| crystal | symmetry | case | theory | remark | average volume per atom [Å^3/atom] |
|---|---|---|---|---|---|
| Au₂ScSb | I4/mmm | - | LDA | - | 18.8 |
| ZnPtRhNb | I-4m2 | - | PBEsol | - | 14.6 |
| Pd₄W | I4/m | - | MACE-MPA-0 (machine-learned potential) | - | 15.2 |
| ordered Ga₀.₅Al₀.₅P₀.₅As₀.₅ | R3m | -2% uniaxial strain along [0001] | r2SCAN | - | 21.3 |
| WMoO₃ | R3c | - | vdW-DF3-opt1 | - | 10.5 |
| SnHfO₄ | Cmmm | - | sX-LDA | - | 11.7 |
| CdYCsCl₆ | P312 | - | vdW-DF3-opt2 | - | 33.8 |
| MnLuNO | P4/mmm | - | PET-OMat-S (machine-learned potential) | not the ground state | 12.5 |
| K3YI6 | R-3 | - | LAK | - | 47.6 |
| V₂NbC | Cmcm | - | r2SCAN | - | 11.8 |
| TaW5 | Cmmm | -1.2% uniaxial strain along [001] | EAM (force field) | - | 16.0 |
| Ga3NAs2 | P3m1 | - | PET-OMat-S (machine-learned potential) | - | 19.6 |